Calculated properties

cubic BN (F-43m), point defect Sb(i), ground-state configuration along the migration path / DFT-r2SCAN (remark: depends on the cell's size; a rival form or path lies close; not checked against measurements) / lowest principal value of the elastic dipole (positive if it expands the crystal) (charge +3, Fermi level at the valence band top): 53.7 eV / middle principal value of the elastic dipole (positive if it expands the crystal) (charge +3, Fermi level at the valence band top): 63.9 eV / highest principal value of the elastic dipole (positive if it expands the crystal) (charge +3, Fermi level at the valence band top): 63.9 eV
AlN, Zr(Al)–Be(Al) center, most stable geometry for each charge state / DD-r2SCAN (remark: not checked against measurements) / lowest principal value of the elastic dipole (positive if it expands the crystal) (charge -1, Fermi level at the valence band top): -4.0 eV / middle principal value of the elastic dipole (positive if it expands the crystal) (charge -1, Fermi level at the valence band top): 12.7 eV / highest principal value of the elastic dipole (positive if it expands the crystal) (charge -1, Fermi level at the valence band top): 17.4 eV
zinc-blende InP (F-43m), O on P's site next to Sn on In's site, in its lowest form at each charge / DFT-HSE06 / lowest principal value of the elastic dipole (positive if it expands the crystal) (charge 0): -11.3 eV / middle principal value of the elastic dipole (positive if it expands the crystal) (charge 0): -11.3 eV / highest principal value of the elastic dipole (positive if it expands the crystal) (charge 0): 2.2 eV
tetragonal HfSiO4 (I41/amd), Si(Hf)–F(O) center, most stable geometry for each charge state / DFT-r2SCAN (remark: the supercell may bias an open shell's anisotropy; not checked against measurements) / lowest principal value of the elastic dipole (positive if it expands the crystal) (charge 0): -2.1 eV / middle principal value of the elastic dipole (positive if it expands the crystal) (charge 0): 5.9 eV / highest principal value of the elastic dipole (positive if it expands the crystal) (charge 0): 6.7 eV
4H-SiC (P63mc), Be on Si's site next to S on C's site, in its lowest form at each charge / DD-r2SCAN (remark: not checked against measurements) / lowest principal value of the elastic dipole (positive if it expands the crystal) (charge +1, Fermi level at the valence band top): 8.9 eV / middle principal value of the elastic dipole (positive if it expands the crystal) (charge +1, Fermi level at the valence band top): 10.2 eV / highest principal value of the elastic dipole (positive if it expands the crystal) (charge +1, Fermi level at the valence band top): 13.7 eV
Si, Ni(i)–S(Si) center, most stable geometry for each charge state / DD-r2SCAN / lowest principal value of the elastic dipole (positive if it expands the crystal) (charge +2, Fermi level at the valence band top): 1.6 eV / middle principal value of the elastic dipole (positive if it expands the crystal) (charge +2, Fermi level at the valence band top): 3.7 eV / highest principal value of the elastic dipole (positive if it expands the crystal) (charge +2, Fermi level at the valence band top): 7.1 eV
monoclinic HfO2, W(Hf)–Mg(Hf) center, most stable geometry for each charge state / DFT-r2SCAN (remark: the supercell may bias an open shell's anisotropy; not checked against measurements) / lowest principal value of the elastic dipole (positive if it expands the crystal) (charge -1, Fermi level at the valence band top): -9.6 eV / middle principal value of the elastic dipole (positive if it expands the crystal) (charge -1, Fermi level at the valence band top): -4.6 eV / highest principal value of the elastic dipole (positive if it expands the crystal) (charge -1, Fermi level at the valence band top): -2.5 eV
monoclinic Ga2O3, Zn(Ga)–Cl(O) center, most stable geometry for each charge state / DD-r2SCAN (remark: not checked against measurements) / lowest principal value of the elastic dipole (positive if it expands the crystal) (charge 0): 11.4 eV / middle principal value of the elastic dipole (positive if it expands the crystal) (charge 0): 14.5 eV / highest principal value of the elastic dipole (positive if it expands the crystal) (charge 0): 15.4 eV